An In atom (bonded to 4 O; to 5 O without the defect; 2.42 Å from the defect) at an O vacancy (charge 0; the missing O was bonded to 3 In and 1 Ga; nearest metals Ga at 1.7 Å, In at 1.9 Å, In at 2.4 Å, In at 2.9 Å and In at 3.5 Å) in amorphous In-Ga-Zn oxide (In:Ga:Zn = 10:1:1) was studied in HSE06 on r²SCAN geometries (remark: such values missed their lab check, which had only other elements; a learned potential made the glass), where its ¹¹⁵In nuclear quadrupole coupling constant (C_Q) equals 234 MHz.
Within HSE06 on r²SCAN geometries, an In atom (bonded to 5 O; 3.19 Å from the defect) at an O vacancy holding one H (charge +1; as H on metal; the missing O was bonded to 1 In and 2 Ga; nearest metals Ga at 1.7 Å, In at 2.2 Å, Ga at 2.4 Å, In at 3.2 Å and Ga at 3.6 Å) in amorphous In-Ga-O with In:Ga = 1:2 (remark: such values missed their lab check, which had only other elements; a learned potential made the glass) is found to have a ¹¹⁵In nuclear quadrupole coupling constant (C_Q) of -317 MHz.
An In atom (bonded to 6 O; to 5 O without the defect; 3.15 Å from the defect) at an O vacancy with one H 3.6 Å away (charge -1; as H on metal; the missing O was bonded to 3 In; the metals nearest to the vacant site are Ga at 1.7 Å, In at 1.7 Å, In at 2.3 Å, In at 3.1 Å and In at 3.1 Å) in a-InGaZnO (In:Ga:Zn = 3:1:1) was studied in LAK on r²SCAN geometries (remark: such values missed their lab check, which had only other elements; a learned potential made the glass; it may ionize in a larger cell; metals trap two of the electrons, and in HSE06 such forms are almost never as stable as charge +1), where its ¹¹⁵In nuclear quadrupole coupling constant (C_Q) equals 294 MHz.
Within r2SCAN, an In atom (bonded to 5 O; 3.69 Å from the defect) at an O vacancy holding two H (charge 0; as two H on metals; the missing O was bonded to 4 In; nearest metals In at 1.9 Å, In at 2.1 Å, In at 2.4 Å, In at 2.6 Å and In at 3.4 Å) in amorphous In-Zn-O with In:Zn = 2:1 (remark: such values missed their lab check, which had only other elements; a learned potential made the glass) is found to have a ¹¹⁵In nuclear quadrupole coupling constant (C_Q) of -194 MHz and a ηQ of 0.28.
Within r2SCAN, an In atom (bonded to 5 O; 2.90 Å from the defect) at an O vacancy with one H 2.9 Å away (charge -1; as H on metal; the missing O was bonded to 1 In and 3 Zn; the metals nearest to the vacant site are Zn at 1.5 Å, Zn at 1.6 Å, Zn at 1.9 Å, In at 2.7 Å and In at 2.9 Å) in amorphous In-Zn-O with In:Zn = 1:2 (remark: such values missed their lab check, which had only other elements; a learned potential made the glass; metals trap two of the electrons, and in HSE06 such forms are almost never as stable as charge +1) is found to have a ¹¹⁵In nuclear quadrupole coupling constant (C_Q) of 178 MHz and a ηQ of 0.28.
An In atom (bonded to 7 O; 3.89 Å from the defect) at an O vacancy holding one H (charge -1; as H on metal; the missing O was bonded to 3 In; nearest metals In at 1.7 Å, In at 1.9 Å, In at 2.2 Å, In at 3.3 Å and In at 3.7 Å) in amorphous form of In2O3 was studied in r2SCAN (remark: such values missed their lab check, which had only other elements; a learned potential made the glass; the structure isn't a minimum in HSE06; it may ionize in a larger cell; metals trap two of the electrons, and in HSE06 such forms are almost never as stable as charge +1; the sign means little, as η is near 1), where its ¹¹⁵In nuclear quadrupole coupling constant (C_Q) equals 142 MHz and its ηQ equals 0.96.
An In atom (with a share of the trapped electrons; neighbours O at 2.07, 2.19, 2.39, 2.43 and 2.49 Å; nearest metal Ga at 2.71 Å; 2.65 Å from the defect) at interstitial H (charge -1; as a hydroxyl; nearest metals Ga at 2.3 Å, Ga at 2.4 Å, In at 2.6 Å, In at 2.8 Å and Ga at 3.0 Å) in amorphous In-Ga-O with In:Ga = 2:1 was studied in LAK on r²SCAN geometries (remark: such values missed their lab check, which had only other elements; a learned potential made the glass; it may ionize in a larger cell; metals trap two of the electrons, and in HSE06 such forms are almost never as stable as charge +1; includes a lasting rearrangement of the glass), where its ¹¹⁵In nuclear quadrupole coupling constant (C_Q) equals -417 MHz and its ηQ equals 0.77.
Within HSE06 on r²SCAN geometries, an In atom (bonded to 5 O; 3.03 Å from the defect) at an O vacancy holding two H (charge +2; as one H on metal and a hydroxyl; the missing O was bonded to 3 In; nearest metals In at 1.9 Å, In at 2.3 Å, In at 2.7 Å, Zn at 3.3 Å and Zn at 3.4 Å) in amorphous In-Zn-O with In:Zn = 1:1 (remark: such values missed their lab check, which had only other elements; a learned potential made the glass; includes a lasting rearrangement of the glass) is found to have a ¹¹⁵In nuclear quadrupole coupling constant (C_Q) of -374 MHz.
Within HSE06 on r²SCAN geometries, an In atom (with a share of the trapped electrons; neighbours O at 2.11, 2.13 and 2.13 Å; nearest metal Ga at 2.63 Å; 1.46 Å from the defect) at an O vacancy (charge 0; the missing O was bonded to 2 In and 1 Ga; nearest metals In at 1.5 Å, Ga at 1.7 Å, Zn at 2.5 Å, In at 2.7 Å and Ga at 3.0 Å) in reduced-density amorphous InGaZnO4 (ρ = 4.75 g cm⁻³) (remark: such values missed their lab check, which had only other elements; a learned potential made the glass; includes a lasting rearrangement of the glass) is found to have a ¹¹⁵In nuclear quadrupole coupling constant (C_Q) of -284 MHz and a ηQ of 0.77.
Within HSE06 on r²SCAN geometries, an In atom (bonded to 5 O and 1 H; to 5 O without the defect; 2.14 Å from the defect) at interstitial H (charge -1; as H on metal; nearest metals Ga at 1.8 Å, In at 2.1 Å, In at 2.3 Å, In at 3.0 Å and Ga at 3.3 Å) in amorphous In-Ga-O with In:Ga = 1:1 (remark: such values missed their lab check, which had only other elements; a learned potential made the glass; usually not the lowest form at this charge) is found to have a ¹¹⁵In nuclear quadrupole coupling constant (C_Q) of -171 MHz.
An In atom (bonded to 5 O; 2.99 Å from the defect) at an O vacancy with one H 3.4 Å away (charge -1; as H on metal; the missing O was bonded to 3 In and 1 Zn; the metals nearest to the vacant site are In at 1.7 Å, Zn at 2.0 Å, Zn at 2.2 Å, Zn at 2.7 Å and Zn at 3.0 Å) in amorphous In-Zn-O with In:Zn = 1:3 was studied in r2SCAN (remark: such values missed their lab check, which had only other elements; a learned potential made the glass; it may ionize in a larger cell; metals trap two of the electrons, and in HSE06 such forms are almost never as stable as charge +1), where its ¹¹⁵In nuclear quadrupole coupling constant (C_Q) equals 175 MHz and its ηQ equals 0.73.
Within r2SCAN, an In atom (bonded to 6 O; to 5 O without the defect; 3.71 Å from the defect) at an O vacancy with one H 3.4 Å away (charge -1; as H on metal; the missing O was bonded to 3 In and 1 Zn; the metals nearest to the vacant site are In at 1.7 Å, In at 2.0 Å, In at 2.4 Å, In at 2.5 Å and Zn at 3.7 Å) in amorphous In-Zn-O with In:Zn = 5:1 (remark: such values missed their lab check, which had only other elements; a learned potential made the glass; the structure isn't a minimum in HSE06; it may ionize in a larger cell; metals trap two of the electrons, and in HSE06 such forms are almost never as stable as charge +1) is found to have a ¹¹⁵In nuclear quadrupole coupling constant (C_Q) of -333 MHz and a ηQ of 0.32.
Within HSE06 on r²SCAN geometries, an In atom (bonded to 5 O; to 6 O without the defect; 3.97 Å from the defect) at an O vacancy holding two H (charge 0; as two H on metals; the missing O was bonded to 1 In, 2 Ga and 1 Zn; nearest metals Ga at 2.0 Å, Ga at 2.2 Å, In at 2.3 Å, Zn at 2.8 Å and Ga at 3.4 Å) in amorphous In-Ga-Zn oxide (In:Ga:Zn = 2:3:1) (remark: such values missed their lab check, which had only other elements; a learned potential made the glass; the sign means little, as η is near 1) is found to have a ¹¹⁵In nuclear quadrupole coupling constant (C_Q) of 308 MHz.
An In atom (bonded to 5 O and 1 H; to 5 O without the defect; 2.00 Å from the defect) at an O vacancy holding one H (charge +1; as H on metal; the missing O was bonded to 3 In; nearest metals In at 2.2 Å, In at 2.5 Å, In at 2.6 Å, In at 2.8 Å and Ga at 3.0 Å) in amorphous In-Ga-O with In:Ga = 3:1 was studied in HSE06 on r²SCAN geometries (remark: such values missed their lab check, which had only other elements; a learned potential made the glass), where its ¹¹⁵In nuclear quadrupole coupling constant (C_Q) equals -194 MHz.
Within LAK on r²SCAN geometries, an In atom (bonded to 5 O; 2.68 Å from the defect) at an O vacancy (charge 0; the missing O was bonded to 4 In; nearest metals In at 1.8 Å, In at 2.0 Å, In at 2.4 Å, In at 2.7 Å and In at 3.6 Å) in amorphous In-Ga-Zn oxide (In:Ga:Zn = 4:1:1) (remark: such values missed their lab check, which had only other elements; a learned potential made the glass; it may ionize in a larger cell) is found to have a ¹¹⁵In nuclear quadrupole coupling constant (C_Q) of 315 MHz.
Within HSE06 on r²SCAN geometries, an In atom (bonded to 4 O; to 5 O without the defect; 2.75 Å from the defect) at an O vacancy (charge 0; the missing O was bonded to 2 In, 1 Ga and 1 Zn; nearest metals In at 1.7 Å, Zn at 1.9 Å, Ga at 2.1 Å, In at 2.7 Å and Zn at 3.7 Å) in amorphous In-Ga-Zn oxide (In:Ga:Zn = 2:1:3) (remark: such values missed their lab check, which had only other elements; a learned potential made the glass) is found to have a ¹¹⁵In nuclear quadrupole coupling constant (C_Q) of -183 MHz.